DFT-r2SCAN run on MoZr2S6 [C2/m, monoclinic] finished: net spin moment = 0.22 μ_B/atom
LDA (VWN) run on Fe2Ga3 [P-3m1] finished: net spin moment = 0.75 μ_B/atom
TM run on Ti2CrSiC4 [P3m1, trigonal] finished: net spin moment = 0.25 μ_B/atom
r2SCAN+rVV10 run on Fe5Ni3 [R32] finished: net spin moment = 2.08 μ_B/atom [experiment: Fe0.625Ni0.375 (alloy): saturation moment per atom = 1.914 μB (2 K, mean moment, mainly fcc)]